revPBE predicts that monoclinic O4SiSn (P21/c) (+2.4% equibiaxial strain in (001)) has a CBM effective mass of 0.29 m₀.

PBEsol+D3 gives monoclinic BaIn2O5Sr (Cc) (+1.5% strain along [100], no Poisson relaxation) a CBM effective mass of 0.24 m₀.